{"formula": "antipolar Pbca HfO2 (001) slab in vacuum (6 cation layers)", "case": "top and bottom surfaces each with 2 HF added per 52 Å², Miller indices of the 10.0 × 5.2 × 5.0 Å cell", "xc": "r2SCAN+rVV10", "remark": "not checked against measurements", "interlayer spacing between cation layers 1 and 2 (numbered from the surface, averaged over both faces) [Å]": 2.282, "interlayer spacing between cation layers 2 and 3 (numbered from the surface, averaged over both faces) [Å]": 2.581, "interlayer spacing between cation layers 3 and 4 (numbered from the surface, averaged over both faces) [Å]": 2.529}